Computed values

compound & space group & theory & energy of formation [eV/atom] \\
\hline
Ag$_2$ZnSnS$_4$ & I-42m & r2SCAN & -0.5 \\
Hf$_2$Ir$_3$Si$_4$ & Cmce & r2SCAN & -0.9 \\